low-density a-InGaZnO4 (ρ = 5.24 g/cm³), O atom (bonded to 1 In, 1 Ga and 1 Zn at 1.82 to 2.11 Å) (the lower in coupling of 2 such), quenched, defect-free, sample ID 1 | HSE06 on r²SCAN geometries (remark: such values missed their lab check; a learned potential made the glass) | ¹⁷O C_Q 4.86 MHz